Calculated properties

formula & space group & system & theory & remark & defect formation energy [eV] \\
\hline
La$_{6}$In$_{2}$NO & Fm-3m & neutral C at an interstitial site ($\mathrm{C_{i}}$), 40-atom cell, from the pure elements & rSCAN & doubtful: it includes the strain energy of another functional's geometry & 0.9 \\
SrCa$_{2}$YSe$_{4}$ & P2/m & neutral Y antisite on the Ca site ($\mathrm{Y_{Ca}}$) (site 1 of 2), 32-atom cell, from the pure elements & PET-OMat-S (machine-learned potential) & - & 0.7 \\
Sc$_{4}$NiIn$_{3}$ & P4/mmm & neutral Sc antisite on the In site ($\mathrm{Sc_{In}}$) (site 2 of 2), 32-atom cell, from the pure elements & DFT (PBEsol) & - & 0.9 \\
Mg$_{2}$YAg & F-43m & neutral Ag vacancy ($\mathrm{V_{Ag}}$), 32-atom cell, from the pure elements & HSE06 hybrid DFT & doubtful: it includes the strain energy of another functional's geometry & 1.7 \\
CaPd$_{2}$GeSi & P4/nmm & neutral Ca vacancy ($\mathrm{V_{Ca}}$), 30-atom cell, from the pure elements & r2SCAN meta-GGA & - & 3.5 \\
K3NaP2O6F2 & P-3m1 & neutral Na-on-K antisite (6-fold site), 42-atom cell, from the pure elements & BEEF-vdW & doubtful: it includes the strain energy of another functional's geometry & 0.4 \\
CaZn$_{4}$Ge$_{3}$ & P4/mmm & neutral Ge vacancy ($\mathrm{V_{Ge}}$) (8-fold site), 32-atom cell, from the pure elements & r2SCAN meta-GGA & doubtful & 0.3 \\
La$_{2}$TaNbO$_{8}$ & C2 & neutral Ar at an interstitial site ($\mathrm{Ar_{i}}$), 24-atom cell, from the pure elements & HSE06 hybrid DFT & - & 4.8 \\
Bi$_{2}$OS$_{2}$ & Cmc2$_{1}$ & neutral S vacancy ($\mathrm{V_{S}}$) (3-fold site), 30-atom cell, from the pure elements & r2SCAN meta-GGA & - & 2.0 \\
ScZrBi & I4/mmm & neutral Bi vacancy ($\mathrm{V_{Bi}}$), 30-atom cell, from the pure elements & DFT (PBEsol) & - & 3.8 \\
Ca$_{5}$Ga$_{2}$Al & Fmmm & neutral Ca vacancy ($\mathrm{V_{Ca}}$) (14-fold site), 32-atom cell, from the pure elements & r2SCAN meta-GGA & - & 1.5 \\
Ag$_{3}$Cu & P4/nmm & neutral Cu interstitial ($\mathrm{Cu_{i}}$), 32-atom cell, Cu-rich & SOGGA & doubtful: it includes the strain energy of another functional's geometry & 2.0 \\